First-principles data

1. HfCo$_{4}$Ga$_{3}$ in I4/mmm, No. 139: PET-OMat-S (machine-learned potential) lowest q = 0 optical phonon frequency ν$_{opt}$ (minus sign if imaginary) 128.2 cm-1
2. MgTiZnGa in Pmmm: DFT-PBEsol lowest q = 0 optical phonon frequency ν$_{opt}$ (minus sign if imaginary) 127.3 cm-1
3. Pb$_{2}$AlTaO$_{6}$ in Fm$\bar{3}$m, No. 225: DFT-PBEsol lowest q = 0 optical phonon frequency ν$_{opt}$ (minus sign if imaginary) 23.27 cm-1, ε$_{∞}$ (isotropic average) 6.582, E$_{onset}$ (α = 10 μm⁻¹) 3.725 eV, R(589 nm) 23.01 %, n at 589 nm 2.844, k at 589 nm 0.000
4. CsRbMg$_{2}$Bi$_{2}$ in P4mm, No. 99: PET-MAD-S 1.6 (machine-learned potential) lowest q = 0 optical phonon frequency ν$_{opt}$ (minus sign if imaginary) 51.59 cm-1
5. C$_{7}$H$_{5}$F$_{2}$NO in P2$_{1}$, No. 4: rVV10 lowest q = 0 optical phonon frequency ν$_{opt}$ (minus sign if imaginary) 49.72 cm-1
6. TiV3Mn8 in P-4m2: PET-OMat-S (machine-learned potential) lowest q = 0 optical phonon frequency ν$_{opt}$ (minus sign if imaginary) 134.5 cm-1
7. RuRhNiCu in Cmm2, No. 35: PET-OMat-S (machine-learned potential) lowest q = 0 optical phonon frequency ν$_{opt}$ (minus sign if imaginary) -123.8 cm-1
8. Zn$_{2}$Ge in Fm$\bar{3}$m, No. 225: MACE-MPA-0 (machine-learned potential) lowest q = 0 optical phonon frequency ν$_{opt}$ (minus sign if imaginary) 118.2 cm-1
9. Si$_{2}$H$_{2}$Cl$_{4}$ in P2$_{1}$/c, No. 14, at 4 GPa: SevenNet-0+D3(BJ) (machine-learned potential) lowest q = 0 optical phonon frequency ν$_{opt}$ (minus sign if imaginary) 41.91 cm-1
10. Fe$_{3}$Pd$_{8}$ in C2/m, No. 12: DFT-PBEsol lowest q = 0 optical phonon frequency ν$_{opt}$ (minus sign if imaginary) 69.73 cm-1
11. CaPdSi$_{3}$ in Cmmm, No. 65: PET-OMat-S (machine-learned potential) lowest q = 0 optical phonon frequency ν$_{opt}$ (minus sign if imaginary) -137.5 cm-1
12. Pt$_{5}$Al$_{7}$ in Amm2, No. 38: MACE-MPA-0 (machine-learned potential) lowest q = 0 optical phonon frequency ν$_{opt}$ (minus sign if imaginary) 25.25 cm-1
13. Mg2SnS2Te in P3m1: PET-MAD-S 1.6 (machine-learned potential) lowest q = 0 optical phonon frequency ν$_{opt}$ (minus sign if imaginary) 70.15 cm-1
14. AuBiAs in P2$_{1}$3, No. 198: PET-OMAD-S (machine-learned potential) lowest q = 0 optical phonon frequency ν$_{opt}$ (minus sign if imaginary) 39.05 cm-1
15. BaMg$_{6}$Ag$_{4}$ in P$\bar{6}$m2, No. 187: MACE-MPA-0 (machine-learned potential) lowest q = 0 optical phonon frequency ν$_{opt}$ (minus sign if imaginary) 54.16 cm-1
16. Pt3Ni3Ge4 in Cm: MACE-MPA-0 (machine-learned potential) lowest q = 0 optical phonon frequency ν$_{opt}$ (minus sign if imaginary) 53.10 cm-1
17. Mg4Ni3In in P4/mmm: PET-OMat-S (machine-learned potential) lowest q = 0 optical phonon frequency ν$_{opt}$ (minus sign if imaginary) 89.58 cm-1
18. Ba$_{4}$Au$_{2}$AsP in P2/m, No. 10: DFT-PBEsol lowest q = 0 optical phonon frequency ν$_{opt}$ (minus sign if imaginary) 22.83 cm-1
19. Ga$_{4}$Al$_{3}$As$_{7}$ in R3, No. 146: PET-MAD-S 1.6 (machine-learned potential) lowest q = 0 optical phonon frequency ν$_{opt}$ (minus sign if imaginary) 86.69 cm-1
20. UFe2P2 in P4/nmm, no. 129, +1.5% biaxial strain in the (001) plane, other dimensions held: DFT-PBEsol lowest q = 0 optical phonon frequency ν$_{opt}$ (minus sign if imaginary) 67.82 cm-1
21. BaTi$_{2}$AlO$_{6}$ in Cm, No. 8: MACE-MPA-0 (machine-learned potential) lowest q = 0 optical phonon frequency ν$_{opt}$ (minus sign if imaginary) -31.71 cm-1
22. Au$_{7}$Cu in Cmmm, No. 65: PET-MAD-S 1.6 (machine-learned potential) (remark: doubtful: it relaxed to a cell whose proportions differ from the given one's by over 8%) lowest q = 0 optical phonon frequency ν$_{opt}$ (minus sign if imaginary) 38.40 cm-1
23. TaNbRu$_{2}$Co$_{2}$ in Imm2, No. 44: DFT-PBEsol lowest q = 0 optical phonon frequency ν$_{opt}$ (minus sign if imaginary) -120.7 cm-1
24. CsCrS$_{2}$O$_{8}$ in P$\bar{3}$, No. 147: DFT-PBEsol lowest q = 0 optical phonon frequency ν$_{opt}$ (minus sign if imaginary) 63.44 cm-1